Calculated properties

S4 Se1 Zn5 [I-4m2, tetragonal]
functional: HSE
calculated least direct gap: 3.05 eV
calculated band gap with spin-orbit coupling: 2.97 eV